Fe2TeO6 (P42/mnm) by DFT-r2SCAN => bulk elastic modulus 200 GPa
SrTa4O6 (P4/mmm) by DFT-r2SCAN => bulk elastic modulus 222 GPa
MoBr2Cl3 (#2) by r²SCAN+U+rVV10 => bulk elastic modulus 14 GPa
Sc4GeTe3 (#65) by DFT-r2SCAN => bulk elastic modulus 69 GPa
lanarkite (Pb2O(SO4)) by DFT-r2SCAN => bulk elastic modulus 45 GPa
Hg3ZrSe2Br6 (#14) by r²SCAN+rVV10 => bulk elastic modulus 24 GPa
Ba3Ag2Au3 (P-62m) by r²SCAN+rVV10 => bulk elastic modulus 39 GPa
In3AsSe2S (#8) by r²SCAN+rVV10 => bulk elastic modulus 31 GPa
TlCu4Se3 (#123) by DFT-r2SCAN => bulk elastic modulus 51 GPa
CaLaCrTiO6 (#4) by r²SCAN+U => bulk elastic modulus 189 GPa
NbMnGe (#189) by DFT-r2SCAN => bulk elastic modulus 153 GPa
CuHg2GaSe4 (#82) by r²SCAN+rVV10 => bulk elastic modulus 62 GPa